Formula & Symmetry & System & Method & Result \\
\hline
MnFe₄ & #69 & - & MACE-MPA-0 (machine-learned potential) & formation energy 0.03 eV per atom \\
TiVMoCo & #99 & (110) surface, 4.3 Å slab & optB86b-vdW & density of states within about 0.2 eV of the Fermi level 1.228 states/eV per atom \\
InAl₄P₄As & #44 & - & MACE-MPA-0 (machine-learned potential) & volume 22.2 Å³ per atom \\
TlNbOBr₄ & #5 & - & r²SCAN+rVV10 & calculated smallest direct gap 1.575 eV \\
orthorhombic perovskite YGaO₃ & - & tin replacing gallium (Sn_Ga), sublattice concentration 1/8 & PBEsol & substitution energy 3.08 eV \\
CuAu-ordered CuInS2 & P-4m2 & Fe substituting for Cu, 1 in 8 & MACE-MPA-0 (machine-learned potential) & substitution energy 0.86 eV \\
FrRbCu2Te2 & Cm & (010) surface, 6.5 Å film & PBEsol & surface energy 0.34 J/m² \\
GeI2 & R-3m & sheet, 3 layers & HISS & electron effective mass 0.22 electron masses \\